Computed values

At the r2SCAN+rVV10 level, GeAsSe in C2/m (at 300 K) shows a median speed (heat carriers along the worst direction) of 1.0 km/s and a median lifetime (heat carriers along the worst direction) of 25 ps.